Calculated properties

MoRu2Ni [P4/mmm, No. 123] was studied in r²SCAN, where its frequency of the lowest Γ-point optical mode (negative values denote imaginary frequencies) equals 108.9 cm⁻¹.
ThSi2-type YSi2 ((110) biaxial strain, ε = +1.5%) was studied in GGA-PBEsol, where its frequency of the lowest Γ-point optical mode (negative values denote imaginary frequencies) equals 98.27 cm⁻¹.